| crystal | space group | case | method | remark | result |
|---|---|---|---|---|---|
| cubic BeCd₃Te₄ | P-43m | antisite Cd on the Te sublattice (Cd(Te)) | DFT-HSE06 | - | transition level above valence band (+2/+1) 1.00 eV; transition level below conduction band (+2/+1) 1.10 eV; transition level above valence band (+1/0) 1.00 eV; transition level below conduction band (+1/0) 1.09 eV; transition level above valence band (0/-1) 1.77 eV; transition level below conduction band (0/-1) 0.33 eV |
| B1 magnesia | - | interstitial Pt (Ptᵢ) | DD-RSH-CAM | further charges may be stable | transition level above valence band (+4/+2) 1.85 eV; transition level below conduction band (+4/+2) 6.72 eV; transition level above valence band (+2/+1) 3.90 eV; transition level below conduction band (+2/+1) 4.67 eV; transition level above valence band (+1/0) 4.09 eV; transition level below conduction band (+1/0) 4.47 eV |
| chalcopyrite BeSiAs₂ | I-42d | native As interstitial (Asᵢ) | DFT-HSE06 | further charges may be stable | transition level above valence band (+1/-1) 0.96 eV; transition level below conduction band (+1/-1) 0.69 eV |
| orthorhombic Cu₄CaSr₃O₈ | Pmmm | (001) slab, outermost layer SrO, subsurface CuO and CaO, from the bulk band edges | DFT-r2SCAN | - | electron affinity 2.52 eV |
| orthorhombic Ti₂NdLiO₆ | Pmc2₁ | (100) slab, outermost layer a half-occupied layer of LiO, subsurface O, from the bulk band edges | DFT-HSE06 | 4f levels left out | electron affinity 3.59 eV |
| diamond cubic Si | Fd-3m | Te on Si's site next to a vacancy of Si | DFT-r2SCAN | - | binding energy (positive if they attract) (Te_Si(+2) + v_Si(-1) → Te_Si–v_Si(+1)) 2.53 eV; binding energy (positive if they attract) (Te_Si(+1) + v_Si(-1) → Te_Si–v_Si(0)) 2.65 eV |
| tetragonal NbGdNaKO₅ | P4/nmm | (001) slab, outermost layer a half-occupied layer of K, subsurface O | DFT-r2SCAN | - | outer atoms move out from slab middle (K) -0.37 Å |
| Y0.1Sc0.9VO4 | I41/a | random alloy | DFT-r2SCAN | - | mixing energy 3.5 meV/atom; interaction parameter 0.235 eV per shared site; density 4.31 g/cm³; volume above Vegard's law 0.0 % |
| GeSi3O8 | P3221 | - | r²SCAN with HSE06 band edges | only lower bounds | p type limit above valence band 0.63 eV |
| Zn₀.₆₂₅Cd₀.₃₇₅S | P6₃mc | chemically disordered alloy | r²SCAN+rVV10 | - | formation energy -0.89 eV per atom |
| tetragonal AlGaSb₂ | P-4m2 | Sb-site vacancy (V(Sb)), in the growth that favours it most | r²SCAN+rVV10 with HSE06 band edges | - | formation energy with Fermi level at valence band top (charge +2) 3.14 eV; formation energy with Fermi level at valence band top (charge +1) 2.55 eV; formation energy with Fermi level at valence band top (charge 0) 2.99 eV; formation energy with Fermi level at valence band top (charge -1) 3.59 eV; formation energy with Fermi level at valence band top (charge -2) 4.24 eV; formation energy with Fermi level at valence band top (charge -3) 4.97 eV |
| orthorhombic InScZnSe₃ | Cmcm | (011) slab, outermost layer Zn, subsurface 2 Se | r²SCAN+rVV10 | - | outer atoms move out from slab middle (Zn) -0.26 Å |
| Cu2InAlS4 | I-4 | interstitial H, in the growth that favours it most | r²SCAN with HSE06 band edges | - | formation energy with Fermi level at valence band top (charge +1) 0.73 eV; formation energy with Fermi level at valence band top (charge -1) 3.36 eV |
| Sc5SbSe5 | C2/m | (001) surface, ending in half a plane of Se over Sc and Se | DFT-r2SCAN | - | work function 3.94 eV |
| kesterite SnZnAg₂Te₄ | - | F-for-Te substitution (F(Te)) | r²SCAN+rVV10 with HSE06 band edges | - | zero phonon line (hole capture at charge 0) 0.65 eV; relaxation energy (hole capture at charge 0) 0.24 eV; mean phonon energy (hole capture at charge 0) 11 meV; lower bound on the Huang Rhys factor (hole capture at charge 0) 20.9; classical barrier to nonradiative capture (hole capture at charge 0) 0.18 eV; emission peak if radiative (hole capture at charge 0) 0.41 eV |
| LaMg4Co | Pmma | (101) surface, ending in Mg over La and, on the other side, ending in La over Mg | DFT-r2SCAN | - | mean surface energy 0.87 J/m²; mean tensile surface stress averaged over directions 0.3 N/m |
| hexagonal AgSrP | P6₃/mmc | P-site vacancy (V(P)) | r²SCAN with HSE06 band edges | - | unpaired electrons (charge +1) 0.00; unpaired electrons (charge 0) 1 |
| I-Cu2WS4 | I-42m | Co on Cu's site | r²SCAN+rVV10 with HSE06 band edges | further charges may be stable | transition level above valence band (+1/0) 0.41 eV; transition level below conduction band (+1/0) 1.92 eV; transition level above valence band (0/-1) 2.02 eV; transition level below conduction band (0/-1) 0.31 eV |
| tetragonal GaPt₂Zr₂Sb | I-42d | Zr-site vacancy (V(Zr)) | r²SCAN with HSE06 band edges | - | transition level above valence band (-2/-3) 0.78 eV; transition level below conduction band (-2/-3) 0.62 eV; transition level above valence band (-3/-4) 0.95 eV; transition level below conduction band (-3/-4) 0.45 eV |
| kesterite SnBeCu₂Se₄ | - | (103) slab, outermost layer a half-occupied layer of Sn, subsurface Se | DFT-r2SCAN | - | work function 5.17 eV |
| monoclinic AuAsO₄ | C2/c | S-for-O substitution (S(O)), site 8f at 0.02 0.23 0.07 | DFT-HSE06 | - | transition level above valence band (+1/0) 0.60 eV; transition level below conduction band (+1/0) 3.11 eV |
| hexagonal rubidium magnesium trichloride | P6₃/mmc | (10-11) slab, outermost layer Cl (out of RbCl), subsurface Mg, 2 Cl, Mg, RbCl₃, Mg, 2 Cl, Mg, RbCl and RbCl₃, from the bulk band edges | r²SCAN+rVV10 | - | electron affinity 1.68 eV |
| orthorhombic iron(III) titanate | Cmcm | (001) slab, outermost layer Fe, subsurface O | r²SCAN+U | - | surface energy 1.15 J/m² |
| zinc-blende InP | F-43m | Si on In's site next to a vacancy of In | DFT-r2SCAN | Si_In–v_In can rearrange into a lower defect; v_In can rearrange into a lower defect | binding energy (positive if they attract) (Si_In(+1) + v_In(-1) → Si_In–v_In(0)) 0.53 eV; binding energy (positive if they attract) (Si_In(+1) + v_In(-2) → Si_In–v_In(-1)) 0.71 eV; binding energy (positive if they attract) (Si_In(+1) + v_In(-3) → Si_In–v_In(-2)) 0.91 eV |
| cubic La₂BaO₄ | Fd-3m | Ba-site vacancy (V(Ba)), in the growth that favours it most | r²SCAN with HSE06 band edges | - | formation energy with Fermi level at valence band top (charge +2) 2.55 eV; formation energy with Fermi level at valence band top (charge +1) 3.10 eV; formation energy with Fermi level at valence band top (charge 0) 4.21 eV; formation energy with Fermi level at valence band top (charge -1) 5.33 eV; formation energy with Fermi level at valence band top (charge -2) 6.69 eV |
| cubic cesium closo-dodecaborate | Fm-3 | (331) slab, outermost layer H, subsurface a half-occupied layer of H, BH (out of B₂H), H (out of BH), B (out of BH), B (out of B₂H), B, CsH, a half-occupied layer of H, B, B, H and B, from the bulk band edges | DFT-HSE06 | - | electron affinity 1.29 eV |
| pyrochlore yttrium digermanate | - | Zr-for-Y substitution (Zr(Y)) | r²SCAN with HSE06 band edges | further charges may be stable | transition level above valence band (+1/0) 4.50 eV; transition level below conduction band (+1/0) 0.68 eV |
| tetragonal AlInCu₂Se₄ | I-42m | Al-site vacancy (V(Al)), in the growth that favours it most | r²SCAN with HSE06 band edges | further charges may be stable | formation energy with Fermi level at valence band top (charge -3) 3.98 eV |
| orthorhombic Cr₂Bi₆O₁₅ | Ccc2 | (100) slab, outermost layer a half-occupied layer of O, subsurface O and O | DFT-r2SCAN | - | filled surface states above valence top 0.50 eV; tensile surface stress averaged over directions 0.4 N/m |
| aluminium nitride | - | Ge diffusing interstitially, wurtzite, q=0 | CCSD(T) embedded in RPA+ | r2SCAN's value in the smaller cell, where this and the later corrections are taken, differs from the larger cell's by 0.27 eV; this method missed its lab check | migration barrier (within the (0 0 1) plane) 1.08 eV |
| L21 SnTiCo₂ | - | neutral Co-site vacancy (V(Co)), Co-rich | DFT-r2SCAN | - | unrelaxed formation energy 1.02 eV; change of net moment -3 μB |
| AlAsO4 | P3121 | N on O's site, site 6c at 0.12 0.71 0.79, in the growth that favours it most | r²SCAN with HSE06 band edges | - | formation energy with Fermi level in mid gap 4.24 eV |